Measurements on Bi2Te3 (R-3m) find an electron affinity of 5.2 eV. At the PBE+D3(BJ) level, a sheet of Bi2Te3 in R-3m, #166 (number of layers: 1) shows an electron affinity of 4.3 eV.